Simulation summary

| Formula | Space group | Case | Theory | Calculated minimum vertical band gap [eV] |
|---|---|---|---|---|
| Rb2K2BeAs2 | - | (11-20) film, about 8 Å thick (on the ordered crystal's own axes) | DFT-HSE06 | 0.742 |
| magnesium mercury sulfide (Mg2HgS3) | Fdd2 | - | DFT-HSE06 | 2.754 |
| barium zinc titanium selenide (BaZnTiSe4) | - | (100)-oriented film, roughly 12 angstroms thick, using the ordered phase's crystallographic axes, outermost selenium atoms replaced by sulfur | DFT-HSE06 | 2.980 |
| K5H3F2 | C2/m | (010) surface, 3.8 Å film | DFT-PBEsol | 2.708 |